First-principles data

According to HSE06 on r2SCAN geometries, a Zn atom (bonded to 4 O at 1.88 to 2.08 Å) in a-GaZnO (Ga:Zn = 1:1) (non-defective cell, melt-quench realization 1) (remark: such values missed their lab check; a learned potential made the glass) has a ⁶⁷Zn quadrupole coupling C_Q (eQV_zz/h) of 37.7 MHz.

At the optB88-vdW//rev-vdW-DF2 level, the OH adsorbate on Ni(111) (remark: the same calculation in rev-vdW-DF2 missed its lab check) shows a ΔE_f [H2O(g)/H2(g) reference] of -0.42 eV.

According to scalar-relativistic r2SCAN, a neutral N atom interacting with a neutral Ca atom in vacuum (lowest electronic state found, relative to the separated-atom limit) (remark: not checked against measurements) has a potential energy of interaction with the atoms 0.9 Å apart of 39.01 eV, a potential energy of interaction with the atoms 1 Å apart of 22.29 eV, a potential energy of interaction with the atoms 1.1 Å apart of 12.80 eV, a potential energy of interaction with the atoms 1.2 Å apart of 7.286 eV, a potential energy of interaction with the atoms 1.3 Å apart of 3.864 eV and a potential energy of interaction with the atoms 1.4 Å apart of 1.577 eV.

According to PBE0-D3(BJ)//ωB97X-D3(BJ), dissociative ionization of gas-phase ScCl3(AsH3) by electron impact to give ScCl2(AsH3)⁺ + Cl + 2e⁻ (remark: not checked against measurements) has a reaction threshold energy from thermochemistry at 0 K of 11.48 eV.

At the harmonic transition-state theory on RPBE//rev-vdW-DF2 level, CCHCHCCC* dissociation into CCHCHC* and C2* on the Al/Ir-terminated IrAl(110) surface shows a log10 of the forward rate coefficient in s⁻¹ at 200 °C of -5.3, a log10 of the forward rate coefficient in s⁻¹ at 300 °C of -2.1, a log10 of the forward rate coefficient in s⁻¹ at 400 °C of 0.1 and a log10 of the reverse reaction rate per site in s⁻¹ at unit coverages and 300 °C of 0.0.

According to RPBE on rescaled r2SCAN geometries, a freestanding 0.68 nm thick membrane with (100) surface orientation, made of Al1 Mo3 in Pm-3n, #223 (5-layer slab, Al/Mo-terminated on both sides, transport along the lower-conductivity in-plane <100> direction at 300 K) (remark: not checked against measurements; functionals differ widely on its moments) has a width-normalized ballistic conductance at ΔE_F = -0.2 eV of 7.03 G₀/nm, a width-normalized ballistic conductance at ΔE_F = -0.1 eV of 6.62 G₀/nm, a width-normalized ballistic conductance at ΔE_F = +0.1 eV of 5.79 G₀/nm and a width-normalized ballistic conductance at ΔE_F = +0.2 eV of 5.81 G₀/nm.

According to RPBE on r2SCAN+rVV10 geometries, a ferroelectric o-phase (Pca21) HfO2 (001) layer between two grounded Ti-terminated TiN (111) contacts (monodomain film of 8 cation layers, rocksalt TiN electrodes strained to the film lattice, sharp interfaces, P relative to cubic fluorite) (remark: the same calculation in r2SCAN+rVV10 missed its lab check; includes any change in the interface's bonding) has a ferroelectric modulation of the electron barrier height (polarisation away from minus towards the electrode) of 0.00 eV.

According to DD-r2SCAN, Ag on Ga's site in wurtzite GaN in P63mc (net spin 1 μB at charge -1 and 0 μB at charge -2, in a metastable form at charge -1) (remark: such barriers missed their lab check, and real ones can be far lower) has a ΔE_b for electron capture, q = -1 (classical, from potential energy curves along the configuration coordinate) of 0.63 eV, a Marcus barrier for conduction-band electron capture by the -1 charge state of 0.70 eV and a Marcus activation energy for hole capture by the defect in charge state -2 of 1.42 eV.

According to LDA on r2SCAN+rVV10 geometries, an unsupported 8-cation-layer (101) slab cleaved from ferroelectric o-HfO2 (Pca21) (polar axis: c, adsorbed NH3: 1 per face, cell area: 36 Å²) (remark: not checked against measurements) has a bulk energy of the parent phase with respect to monoclinic P21/c bulk of 48.6 meV per cation.

At the B2GP-PLYP-D3(BJ)//ωB97X-D3(BJ) level, gaseous GaH(OiPr) (name: hydrido(isopropoxo)gallium) (remark: not checked against measurements) shows a vertical IP of 7.74 eV, an adiabatic ionisation energy of 6.75 eV, an EA_v of 0.89 eV, an EA_ad of 1.49 eV and a vertical detachment energy of the anion of 1.90 eV.

At the PBEsol on r2SCAN geometries level, the model's 17 Ta atoms bonded to five N and one O in the electrode in a stack of amorphous HfO2 layer between (001)-oriented TaN electrodes with an additional 4.8 oxygen atoms per square nanometre (remark: atoms' shifts narrowly missed their lab check; one small model of the interface; the stack has a lower, rebuilt form) shows a mean ΔE_B(Ta 4f) (initial state, relative to the electrode-interior mean) of 0.12 eV, a lowest Ta 4f binding energy shift in the initial-state approximation, relative to the average binding energy in the electrode interior of -0.12 eV and a maximum initial-state ΔE_B(Ta 4f) relative to the mean E_B inside the electrode of 0.47 eV.

At the harmonic transition-state theory on RPBE//rev-vdW-DF2 level, the reaction MoCp2Cl2* → MoCpCl2* + (Cp)* on Mo(110) (remark: the path may rise further; it probably has a faster way to split; only an estimate, as no saddle converged; further bonds break past the saddle) shows a log10 of the forward rate coefficient in s⁻¹ at 200 °C of 11.7, a log10 of the forward rate coefficient in s⁻¹ at 300 °C of 11.9, a log10 of the forward rate coefficient in s⁻¹ at 400 °C of 12.0, a log10 of the reverse reaction rate per site in s⁻¹ at unit coverages and 300 °C of -12.1 and a log₁₀ of the surface reaction probability per collision from the gas phase at 300 °C of 0.0.